hexagonal boron nitride, interstitial tin (Sn_i) diffusion, charge state 0, unpaired electrons: 2 / r2SCAN / ΔEm for migration in the (0 0 1) plane: 0.01 eV
β-trisilicon tetranitride, interstitial iron (Fe_i) diffusion, charge state 0, unpaired electrons: 2 / HSE06 / ΔEm ([0 0 1] direction): 0.40 eV
monoclinic zirconium(IV) oxide, interstitial calcium (Ca_i) diffusion, charge state +2 / r2SCAN (remark: this method missed its lab check) / ΔEm for migration in the (-1 0 2) plane: 2.18 eV
HfO2, Li migration by the interstitial mechanism, monoclinic, charge +1 / r2SCAN (remark: this method missed its lab check) / ΔEm for migration in the (1 0 0) plane: 1.21 eV
wurtzite zinc monoxide, interstitial nickel (Ni_i) diffusion, charge state +2, unpaired electrons: 2 / r2SCAN / ΔEm for migration in the (0 0 1) plane: 1.11 eV / upper bound on the 3D migration barrier: 1.18 eV
fcc metallic silver, interstitial carbon (C_i) diffusion / r2SCAN / 3D migration barrier: 0.87 eV
rock-salt magnesium monoxide, vacancy-mediated lithium diffusion on the magnesium sublattice, charge state -3 / RPA+ on HSE06's orbitals (remark: The guest and the vacancy have formal charges of one sign, so they may repel, and be kept together only by the definition; this method missed its lab check) / 3D migration barrier: 1.42 eV
Ca2Pt2Al (C2/c), Ca migration by the interstitial mechanism, path: the easiest / r²SCAN on a learned potential's paths / diffusion barrier: 0.12 eV
wurtzite aluminium nitride, interstitial bromine (Br_i) diffusion, charge state +1 / RPA+ on r²SCAN's orbitals (remark: In r2SCAN another form that isn't compact lies up to 0.2 eV below the one that the barrier counts from; this method missed its lab check) / 3D migration barrier: 1.65 eV
tetragonal strontium titanium trioxide, vacancy-mediated fluorine diffusion on the oxygen sublattice, charge state +3 / HSE06 (remark: The guest and the vacancy have formal charges of one sign, so they may repel, and be kept together only by the definition) / 3D migration barrier: 0.47 eV / maximum saddle-point energy of jumps in which the solute moves: 0.46 eV
zircon-type ZrSiO4, vacancy-mediated carbon diffusion on the oxygen sublattice, charge state 0 / r2SCAN (remark: In r2SCAN a form with the empty site further from the guest, or the host further rearranged, lies up to 0.8 eV below the lowest compact form) / ΔEm ([1 0 0] direction): 1.89 eV / upper bound on the 3D migration barrier: 2.21 eV
bixbyite diindium trioxide, interstitial gold (Au_i) diffusion, charge state +3 / HSE06 (remark: this method missed its lab check) / 3D migration barrier: 1.69 eV
zinc-blende ZnTe, interstitial phosphorus (P_i) diffusion, charge state -1 / r2SCAN (remark: The final single points moved r2SCAN's barrier by -0.15 eV, so it depends on the k-points, or on which electronic state a run finds; this method missed its lab check) / Em (at least along [1 0 -1]): 0.49 eV
zinc-blende cadmium(II) telluride, interstitial chlorine (Cl_i) diffusion, charge state -1 / RPA+ on r²SCAN's orbitals (remark: this method missed its lab check) / 3D migration barrier: 0.83 eV
Ga2O3 (C2/m), Cu migration by the interstitial mechanism, β-phase, charge +2, unpaired electrons: 1 / r2SCAN / ΔEm ([0 1 0] direction): 0.19 eV / diffusion barrier in the (4 0 -1) plane (upper limit): 1.28 eV / upper bound on the 3D migration barrier: 1.30 eV
SnO2, Cu migration by the interstitial mechanism, rutile, charge +1 / r2SCAN (remark: this method missed its lab check) / barrier height for migration in the [0 0 1] direction: 0.07 eV
LaCO (C2/m), O migration by the vacancy mechanism, charge: -2, path: the easiest / r²SCAN on a learned potential's paths / diffusion barrier: 0.54 eV
zinc-blende boron monoarsenide, interstitial tantalum (Ta_i) diffusion, charge state 0, unpaired electrons: 1 / r2SCAN / 3D migration barrier: 3.16 eV
4H-carborundum, vacancy-mediated tellurium diffusion on the silicon sublattice, charge state +1, unpaired electrons: 1 / r2SCAN (remark: this method missed its lab check) / ΔEm for migration in the (0 0 1) plane: 5.63 eV
α-quartz germanium(IV) oxide, interstitial silicon (Si_i) diffusion, charge state 0 / HSE06 (remark: r2SCAN's barrier changed by +0.45 eV from the smaller supercell to the larger, so it may not be converged in the cell's size; In r2SCAN a form with the displaced host atom further from the guest, or the host further rearranged, lies up to 0.1 eV below the lowest compact form; At the highest saddle the closed shell isn't the lowest electronic state) / 3D migration barrier: 3.63 eV
Y3Al5O12, B migration by the interstitial mechanism, garnet, charge +3 / HSE06 (remark: this method missed its lab check) / 3D migration barrier: 1.24 eV
zinc-blende aluminium arsenide, interstitial gallium (Ga_i) diffusion, charge state +1 / RPA+ on r²SCAN's orbitals / 3D migration barrier: 1.27 eV
zinc-blende gallium monophosphide, vacancy-mediated nitrogen diffusion on the phosphorus sublattice, charge state +1 / HSE06 (remark: At the lowest form or the saddle a carrier is only weakly bound, and spreads over much of the supercell) / 3D migration barrier: 2.93 eV / maximum saddle-point energy of jumps in which the solute moves: 2.93 eV
hexagonal lanthanum sesquioxide, interstitial vanadium diffusion, charge state +5 / r2SCAN (remark: The lowest form's or the saddle's largest moves, in the smaller cell and then in HSE06, add up to over 0.8 Å, so HSE06's value is less sure) / ΔEm for migration in the (0 0 1) plane: 1.29 eV / upper bound on the 3D migration barrier: 2.72 eV
bulk 2H-tungsten(IV) selenide, interstitial hydrogen (H_i) diffusion, charge state +1 / r2SCAN (remark: this method missed its lab check) / ΔEm for migration in the (0 0 1) plane: 1.03 eV
rhombohedral lithium metatantalate, interstitial fluorine (F_i) diffusion, charge state -1 / RPA+ on r²SCAN's orbitals (remark: this method missed its lab check) / 3D migration barrier: 0.60 eV
zinc-blende indium monophosphide, interstitial palladium (Pd_i) diffusion, charge state 0 / r2SCAN / 3D migration barrier: 0.58 eV
YF3 (Pnma), Ga migration by the interstitial mechanism, orthorhombic, charge +3 / HSE06 / ΔEm ([0 1 0] direction): 1.93 eV
HfZrO4 (P-4m2), O migration by the vacancy mechanism, charge: -2, path: the easiest / r²SCAN on a learned potential's paths / diffusion barrier: 0.40 eV
zinc-blende ZnS, interstitial hafnium (Hf_i) diffusion, charge state +2 / HSE06 / 3D migration barrier: 0.76 eV
diamond-cubic elemental silicon, vacancy-mediated indium diffusion on the silicon sublattice, charge state 0, unpaired electrons: 1 / r2SCAN / 3D migration barrier: 2.35 eV
sellaite (magnesium difluoride), fluorine diffusion via vacancies, ion charge: -1, path: the easiest / r²SCAN on a learned potential's paths / diffusion barrier: 0.75 eV